Na2Si2O5 in P4/mmm
functional: PBE
remark: doubtful: the cell is unstable against strain in DFT
c11: 197.7 GPa
c12: 333.7 GPa
c13: 39.82 GPa
c33: 173.5 GPa
c44: 54.23 GPa

fluorite-type Al2Cu in Fm-3m
functional: EAM (force field)
c11: 121.6 GPa
c12: 83.66 GPa
c44: -6.85 GPa

BaZrS3 in P3m1
functional: MACE-MPA-0 (machine-learned potential)
c11: 45.70 GPa
c12: 99.93 GPa
c13: 45.66 GPa
c33: 71.32 GPa
c44: 32.71 GPa

rocksalt lanthanum monotelluride in Fm3̄m, #225
functional: PET-MAD-S 1.6 (machine-learned potential)
c11: 142.1 GPa
c12: 17.78 GPa
c44: -0.48 GPa

hexagonal HfMn in P6̄m2, #187
functional: MACE-MPA-0 (machine-learned potential)
remark: doubtful: it relaxed to a cell whose proportions differ from the given one's by over 8%
c11: 122.7 GPa
c12: 147.4 GPa
c13: 48.03 GPa
c33: 139.4 GPa
c44: 45.72 GPa

Fe3ZnC in Pm-3m
functional: PBEsol
remark: doubtful
c11: 468.2 GPa
c12: 128.1 GPa
VRH Poisson's ratio: 0.291
polycrystalline longitudinal sound velocity: 7.150 km s⁻¹

cubic MnCoIn in F4̄3m, #216
functional: MACE-MPA-0 (machine-learned potential)
c11: 47.75 GPa
c12: 93.86 GPa
c44: -48.41 GPa

trigonal PbSi₂C₂Sn in P3m1, #156
functional: PET-OMat-S (machine-learned potential)
c11: 160.2 GPa
c12: 57.36 GPa
c13: 6.33 GPa
c33: 62.89 GPa
c44: -10.00 GPa

cubic Ru₇Co in Im3̄m, #229
functional: MACE-MPA-0 (machine-learned potential)
c11: 57.51 GPa
c12: 309.9 GPa
c44: 153.0 GPa

NaCdC12 in P6/mmm
functional: PET-OMAD-S (machine-learned potential)
c11: 584.0 GPa
c12: 105.7 GPa
c13: -10.13 GPa
c33: 97.07 GPa
c44: -6.72 GPa

B2 TaRu in Pm-3m
functional: LDA
remark: doubtful: the cell is unstable against strain in DFT
c11: 174.4 GPa
c12: 338.3 GPa
c44: 89.25 GPa

tetragonal AgCuSn in I4mm, #107
functional: PET-OMAD-S (machine-learned potential)
c11: 80.33 GPa
c12: 91.73 GPa
c13: 85.16 GPa
c33: 158.1 GPa
c44: 24.90 GPa

hexagonal MoNi in P6̄m2, #187
functional: EAM (force field)
remark: doubtful: the cell is unstable against strain in DFT
c11: 93.06 GPa
c12: 100.9 GPa
c13: 49.27 GPa
c33: 207.4 GPa
c44: 29.62 GPa

B2 TiRh in Pm3̄m, #221
functional: r²SCAN
remark: doubtful: the cell is unstable against strain in DFT
c11: 148.1 GPa
c12: 233.3 GPa
c44: 60.21 GPa

tetragonal NiAgIn₄ in I422, #97
functional: SevenNet-0 (machine-learned potential)
c11: 65.10 GPa
c12: 56.77 GPa
c13: 50.45 GPa
c33: 70.15 GPa
c44: -1.49 GPa

CoRu in Pm-3m
functional: PBE
remark: doubtful: the cell is unstable against strain in DFT
c11: 166.0 GPa
c12: 281.0 GPa
c44: 165.8 GPa

hexagonal MgIn₂HfO₆ in P6̄m2, #187
functional: MACE-MPA-0 (machine-learned potential)
c11: 177.4 GPa
c12: 182.8 GPa
c13: 91.50 GPa
c33: 192.2 GPa
c44: 50.76 GPa

cubic aluminum in Im3̄m, #229
functional: MACE-MPA-0 (machine-learned potential)
remark: doubtful: the cell is unstable against strain in DFT
c11: 34.02 GPa
c12: 85.34 GPa
c44: 33.54 GPa

cubic TaGe in F4̄3m, #216
functional: PET-OMat-S (machine-learned potential)
c11: 89.63 GPa
c12: 88.98 GPa
c44: -15.80 GPa

δ-ZrH2 in Fm-3m
functional: SevenNet-l3i5 (machine-learned potential)
remark: doubtful: the cell is unstable against strain in DFT
c11: 120.2 GPa
c12: 143.8 GPa
c44: 14.66 GPa

rhombohedral KAgO in R3m, #160
functional: MACE-MPA-0 (machine-learned potential)
c11: 36.42 GPa
c12: 30.98 GPa
c13: 27.72 GPa
c33: 37.81 GPa
c44: 9.46 GPa

tetragonal ordered Zr₀.₅Hf₀.₅O₂ in I4̄m2, #119, cell parameters taken from ZrTiO₄
functional: r2SCAN+rVV10
c11: 514.7 GPa
c12: 176.0 GPa
c13: 222.7 GPa
c33: 266.8 GPa
c44: -91.99 GPa

Cu in I4/mmm
functional: PBEsol
remark: doubtful: the cell is unstable against strain in DFT
c11: 164.4 GPa
c12: 179.4 GPa
c13: 165.7 GPa
c33: 190.4 GPa
c44: 114.5 GPa

cubic gold diantimonide in Fm3̄m, #225
functional: PBEsol
c11: 96.55 GPa
c12: 78.02 GPa
c44: -6.19 GPa

tetragonal NiCu₂Al₃ in P4/mmm, #123
functional: EAM (force field)
remark: doubtful: it relaxed to a cell whose proportions differ from the given one's by over 8%
c11: 37.39 GPa
c12: 79.10 GPa
c13: 81.08 GPa
c33: 154.9 GPa
c44: 41.13 GPa

tetragonal zirconium silicon selenide in P4/nmm, #129, cell parameters taken from ZrSiTe
functional: LDA
remark: doubtful
c11: 178.3 GPa
c12: 24.67 GPa
c13: 27.94 GPa
c33: -27.83 GPa
c44: 51.98 GPa

tetragonal Co₂Ru₃Si₁₀ in I4/mmm, #139
functional: SevenNet-l3i5 (machine-learned potential)
remark: doubtful: it relaxed to a cell whose proportions differ from the given one's by over 8%
c11: 137.4 GPa
c12: 175.9 GPa
c13: 173.6 GPa
c33: 282.8 GPa
c44: 95.86 GPa

rhombohedral Mn₂OSe in R3̄m, #166
functional: SevenNet-l3i5 (machine-learned potential)
c11: 81.17 GPa
c12: 102.1 GPa
c13: 72.54 GPa
c33: 178.0 GPa
c44: 48.18 GPa

rhombohedral FeCoNi₆ in R3̄m, #166
functional: MEAM (force field)
c11: 309.5 GPa
c12: 147.6 GPa
c13: 83.24 GPa
c33: 371.0 GPa
c44: 20.72 GPa

CdSnSTe in R3m
functional: PET-OMat-S (machine-learned potential)
c11: 61.73 GPa
c12: 33.20 GPa
c13: 17.80 GPa
c33: 29.44 GPa
c44: 0.45 GPa

cubic Ni₃Pd in Fm3̄m, #225
functional: PBE
remark: doubtful: the cell is unstable against strain in DFT
c11: 136.5 GPa
c12: 200.1 GPa
c44: 113.8 GPa

tetragonal LiBiO₂ in P4mm, #99
functional: rev-vdW-DF2
remark: doubtful: the cell is unstable against strain in DFT
c11: 107.6 GPa
c12: 123.8 GPa
c13: 12.46 GPa
c33: 43.79 GPa
c44: 6.63 GPa